Calculated properties

Ni6InTe2 (space group I4mm) by LDA -> spin-fluctuation repulsion μs 0.17